DFT (r2SCAN) predicts that AgAu6Ga2 (Amm2) has a first-neighbor distance r(Au–Ga) of 2.67 Å, a first-neighbor distance r(Ag–Au) of 2.76 Å and a NN Au–Au separation of 2.84 Å.
r2SCAN+U gives Ba3LaFe2O9 (P-3m1) a first-neighbor distance r(Fe–O) of 1.87 Å, a first-neighbor distance r(La–O) of 2.31 Å and a first-neighbor distance r(Ba–O) of 2.78 Å.
DFT (r2SCAN) gives Ca₂Ti₆O₁₁N₂ (Cm, No. 8) a first-neighbor distance r(Ti–O) of 1.74 Å, a first-neighbor distance r(Ti–N) of 1.85 Å and a first-neighbor distance r(Ca–O) of 2.40 Å.
DFT (r2SCAN) predicts that YZrNi₄ (F4̄3m, No. 216) has a NN Ni–Ni separation of 2.47 Å, a first-neighbor distance r(Y–Ni) of 2.91 Å and a first-neighbor distance r(Zr–Ni) of 2.91 Å.